With GGA-PBE, we obtain for K2 La1 Nb4 O12 Sc1 (space group I4/mmm, #139) (remark: doubtful: the cell and its end members may not have kept one structure) an energy of mixing from KLaNb2O6 and KScNb2O6 in the P4/mmm structure of -0.649 meV/atom.